Computed values

| crystal | space group | experiment | method | r2SCAN gap without SOC [eV] |
|---|---|---|---|---|
| MgZnO2 | P3m1 | Mg0.5Zn0.5O (alloy): band gap 4.5 eV (film) | r2SCAN | 2.31 |
| GeSbS | Pnna, #52 | - | r2SCAN | 1.68 |
| BiAsO4 | Cmcm, #63 | - | r2SCAN | 4.02 |
| TaSb3O8 | Pc, #7 | - | r2SCAN | 2.80 |
| ordered Zr0.75Ti0.25Se2 | R-3m, #166 | - | r2SCAN | 0.24 |
| CuTlPSe3 | P2_1/c, #14 | - | r2SCAN | 1.92 |
| InNa2RbF6 | R3, #146 | - | r2SCAN | 5.93 |
| C13H14N2O6S | P-1 | - | r2SCAN | 3.54 |